DFT results

formula & symmetry & system & functional & bulk modulus [GPa] & observed \\
\hline
In$_{4}$Al$_{2}$P$_{5}$Sb & Cm & - & PET-MAD-S 1.6 (machine-learned potential) & 64 & - \\
Sb$_{3}$Ga$_{3}$P$_{2}$As$_{4}$ & Cm & - & PET-OMat-S (machine-learned potential) & 47 & - \\
AgTlSe2 & R-3m & - & PET-OMat-S (machine-learned potential) & 45 & - \\
zinc-blende GaN & - & - & PET-MAD-S 1.6 (machine-learned potential) & 189 & GaN (hexagonal, P63mc): bulk modulus 194 GPa (Voigt average of measured single-crystal stiffnesses) \\
CsCl-type HfRu & - & - & PW91 & 199 & - \\
orthorhombic BaSrHf₂O₆ & #65 & - & MACE-MPA-0 (machine-learned potential) & 154 & - \\
Pb$_{2}$FeH$_{6}$ & Fm$\bar{3}$m & - & PBE & 53 & - \\
InGaP$_{2}$ & P$\bar{4}$m2 & lattice parameters set to InGaAs$_{2}$ values & LDA & 45 & - \\